Q: What does N12 give for a neutral carbon interstitial defect in Fe5Hf in No. 216 (24-site supercell)?
A: The DOS within ~0.4 eV of EF is 1.042 states/eV per atom, the degree of spin polarisation around EF is -28.98 %, the total spin magnetic moment of the cell is 38.8 μ_B and the max. atomic spin moment ms is 2.719 μ_B.